P on Si's site with added H near the interface of HfO2/SiO2 on Si(001), 3.1 Å into the Si from interface 1, the upper (001) face of Si against SiO2 by r²SCAN (remark: one site in one model; one charge is only metastable; the passivant doesn't stay bonded at the defect; the same calculation in HSE06 missed its lab check) -> ε(+2/+1) − E_VBM, Si -0.03 eV, ε(+2/0) − E_VBM, Si -0.06 eV, ε(+1/0) − E_VBM, Si -0.09 eV